First-principles data

wurtzite GaN in P63mc, As on N's site next to Be on Ga's site, charge 0, spin 1/2, about Cs symmetry, nucleus: Ga with 3 N at 1.92 to 1.94 Å and 1 As at 2.30 Å, 2.3 Å from the atom with the most spin, mean of 2 alike
functional: DD-PBE0 on HSE06 geometries
remark: the isotropic part lacks core polarization
⁶⁹Ga isotropic hyperfine coupling: -31.3 MHz
axial hyperfine coupling constant b of ⁶⁹Ga (with A∥ = a + 2b): 5.52 MHz

Si0.75Ge0.25(001)/SiO2 interface with Si0.75Ge0.25 pseudomorphically strained to Si, Si dangling bond (backed by two Si and one Ge, a model of the Pb1 centre) with added F near the interface, at a depth of 1.0 Å in the Si0.75Ge0.25 from interface 1
functional: HISS
remark: one site in one model; the site was built around H, so may be tight; a lower structure may be missing; not checked against measurements
dissociation energy for release of a free F atom, defect charge q = 0 in both initial and final states: 5.46 eV
binding energy of F in the p-type limit (E_F at the Si0.75Ge0.25 VBM, free-atom reference, positive if bound): 5.46 eV
energy gain on capture of a neutral F atom from vacuum (Fermi level at the centre of the Si0.75Ge0.25 gap, positive if exothermic): 5.46 eV
fluorine binding energy referenced to the isolated atom in the n-type limit (Fermi energy at the CBM of Si0.75Ge0.25, positive if favorable): 5.40 eV

amorphous phase of GeSe2, one CO2 molecule, most favorable site in one cell, center to nearest glass atom 3.15 Å before insertion, shortest contact after insertion 3.34 Å for C–Se
functional: r2SCAN+rVV10
remark: not checked against measurements; a learned potential made the glass
dissolution energy (referenced to the free gas, negative if favorable): -0.37 eV
ZPE term in the dissolution energy: 0.02 eV

InGaZnO4 (amorphous), Ga atom (with a share of the trapped electrons; neighbours O at 1.86, 1.91 and 1.95 Å; nearest metal Ga at 2.54 Å; 1.65 Å from the defect) at an O vacancy holding one H (charge -1; as H on metal; the missing O was bonded to 1 In and 2 Ga; nearest metals Ga at 1.7 Å, Ga at 1.8 Å, In at 2.4 Å, Zn at 2.8 Å and Zn at 3.2 Å)
functional: HSE06 ΔSCF on r2SCAN geometries
remark: not checked against measurements; a learned potential made the glass; metals trap two of the electrons, and in HSE06 such forms are almost never as stable as charge +1; without the cell's charged background, about 0.2 eV higher per unit of positive charge
ΔBE(Ga 2p) relative to the Ga mean in the defect-free film: -0.75 eV

sinoite (Si2N2O), P_Si-P_Si pair, most stable geometry for each charge state
functional: HSE06
remark: the pair may not be bound; not checked against measurements
change in charged-state formation energy at E_F = VBM, q = +2, hydrostatic ΔV/V = -1.5%: -204 meV
change in charged-state formation energy at E_F = VBM, q = +2, hydrostatic ΔV/V = +1.5%: 191 meV
formation energy at -2% (001) biaxial strain relative to the unstrained crystal, charge state +2, Fermi level at the valence band maximum: -515 meV
formation energy at +2% (001) biaxial strain relative to the unstrained crystal, charge state +2, Fermi level at the valence band maximum: 415 meV
formation energy change ΔE_form at the VBM for defect charge +2 (uniaxial stress ∥ [100], -1% strain): -110 meV
formation energy change ΔE_form at the VBM for defect charge +2 (uniaxial stress ∥ [100], +1% strain): 112 meV

In-Ga-Zn oxide (amorphous, 2:1:2 metal atomic ratio), O atom (bonded to 3 In and 1 Zn; 3.32 Å from the defect) at interstitial H (charge -1; as a hydroxyl; nearest metals In at 2.6 Å, Zn at 2.6 Å, Zn at 2.6 Å, In at 2.7 Å and In at 2.8 Å)
functional: r2SCAN
remark: not checked against measurements; a learned potential made the glass; it may ionize in a larger cell; metals trap two of the electrons, and in HSE06 such forms are almost never as stable as charge +1; without the cell's charged background, about 0.2 eV higher per unit of positive charge; with the core hole its sign may differ
initial-state O 1s binding energy relative to the average for oxygen in the defect-free film: 0.23 eV
initial-state O 1s core-level shift (CLS) from the same atom's binding energy in the pristine structure: -0.29 eV

gaseous Ni(C2H5)Cl
functional: PW6B95-D3(BJ)//ωB97X-D3(BJ)
ΔE(singlet → triplet): 9.3 kJ/mol

elementary step AlClI2* → AlI2* + Cl* on CoAl(110) (Al/Co termination) precovered with 6.6 Cl nm⁻², lateral cell area: 0.91 nm²
functional: harmonic transition-state theory on rev-vdW-DF2
remark: this method missed its lab check on clean surfaces' barriers; the layer rearranges into a higher form than its reference, and a lower one may exist; the program warned about an electronic state; no saddle was found on the path; may be too fast, as any rise to the separated fragments isn't counted
log10 of the forward rate coefficient in s⁻¹ at 200 °C: 6.5
log10 of the forward rate coefficient in s⁻¹ at 300 °C: 7.8
log10 of the forward rate coefficient in s⁻¹ at 400 °C: 8.7

2H-MoS2 (P63/mmc) with N on 2.08% of the S sites (7.7×10²⁰ cm⁻³), bulk layered crystal, periodic array of neutral dopants, at the undoped r2SCAN+rVV10 lattice, no spin-orbit coupling
functional: r2SCAN on r2SCAN+rVV10 geometries
remark: the same calculation in HSE06 missed its lab check
computed shift in bandgap energy from the undoped to the doped crystal (host-like band edges): -0.103 eV

β-Ga2O3 in C2/m, #12, Se_O defect, charge +1, spin 1/2, on the O site with 3 Ga at a mean 1.91 Å, about C1 symmetry, nucleus: O with 3 Ga at 1.85 to 1.93 Å, 3.26 Å from the atom with the most spin
functional: PBEsol on HSE06 geometries
remark: this charge is never the stable one
¹⁷O isotropic hyperfine coupling constant: -13.8 MHz
anisotropic ¹⁷O hyperfine coupling constant b (A∥ = a + 2b): -5.81 MHz
¹⁷O quadrupole coupling constant: 6.72 MHz
Voronoi spin population of the atom: 0.040 electrons

a regular Si-O bond near the interface of SiO2 on the polar faces of 4H-SiC (model 3), 0.2 Å into the amorphous SiO2 from interface 1, the Si face, (0001), of 4H-SiC against SiO2, total charge 0, reaction: Si-O + H2 → Si-H + H-O
functional: r2SCAN
remark: one path at one site in one model; only H's modes are counted; not checked against measurements
zero-point energy of the transition state minus that of the reactant state, with hydrogen: 0.036 eV
zero-point energy correction to the forward activation energy, with deuterium: 0.026 eV
ΔE_ZPE,rev (H): -0.144 eV
zero-point energy correction to the reverse barrier for deuterium: -0.102 eV
zero-point vibrational energy (ZPVE) correction to the energy of reaction, with H: 0.180 eV
difference in zero-point energy between products and reactants, with deuterium: 0.127 eV

gas-phase reaction WOCl4 + CH3CH(CH3)OH → WO(CH3CH(CH3)O)Cl3 + HCl
functional: ωB97M-V//ωB97X-D3(BJ)
remark: this method missed its lab check on activation energies
enthalpic barrier at 298 K from infinitely separated reactants along the singlet reaction path: -14.5 kJ/mol